Calculated properties

DFT-r2SCAN gives Ni3C (space group P6322) a density of states within about 0.2 eV of the Fermi level of 0.616 states/eV per atom. DFT-HSE06 predicts that a neutral Sb antisite on the In site (site 3 of 6) in ordered InAs$_{0.5}$Sb$_{0.5}$ (space group Pm) (pure-element reservoirs, 24-atom supercell) (remark: doubtful: it includes the strain energy of another functional's geometry) has a defect formation energy of 1.87 eV. DFT-HSE06 predicts that an Ir substitutional on Nb in L12 NbRu$_3$ (1/8 substitution) has a density of states within about 0.4 eV of the Fermi level of 0.802 states/eV per atom. HISS predicts that the (001) surface of Sc2MoO6 (space group P42/mnm) (4.6 Å film) has an electron affinity of 1.84 eV. r²SCAN+D3(BJ) predicts that a free-standing 2D crystal of Cu$_2$MoCl$_6$ has a calculated widest gap near the Fermi level of 1.494 eV and a calculated gap between filled and empty levels of 0.000 eV. DFT-HSE06 predicts that the (001) surface of Ni4Al (space group I4/m) (5.3 Å film) has a work function of 4.69 eV. DFT-r2SCAN predicts that the (100) surface of Ag5F3Br2 (space group C2/m) (5.1 Å film) has a calculated smallest direct gap of 1.714 eV. DFT-HSE06 predicts that a neutral Ar interstitial defect in molybdenum pentafluoride (space group C2/c) (36-atom simulation cell) has a calculated widest gap near the Fermi level of 1.699 eV, a calculated gap between filled and empty levels of 0.103 eV, a net spin moment of the cell of 6 μB and a largest spin moment on one atom of 1.139 μB. optB88-vdW predicts that the (110) surface of K3ReH6 (space group Fm-3m) (6.0 Å film) has a net moment of 0.20 μB/atom. DFT-PBEsol gives the (100) surface of RbSr2BiO5 (space group Immm) (6.3 Å film) an ionization energy of 4.17 eV. DFT-PBEsol gives ordered Na$_{0.5}$Li$_{0.5}$HSe (space group Pnn2) an energy of formation of -0.58 eV/atom. DFT-PBEsol predicts that a neutral La vacancy in LaMnRuP$_2$ (space group I$\bar{4}$m2) (25-atom simulation cell) has a density of states within about 0.4 eV of the Fermi level of 0.726 states/eV per atom.